Simulation summary

Task: estimate the r²SCAN result for the Y3Si5/Si interface with 3/3 ML Ge in plane 1 and a doping concentration of 2.5 × 10²⁰ cm⁻³.
Answer: electron injection barrier 0.000238 eV, EF depth into the slab bands 0.00 eV, log₁₀(n-type contact resistivity ρc) -9.33 Ω cm² and decimal logarithm of the specific contact resistivity ρc on the p-doped semiconductor -7.87 Ω cm²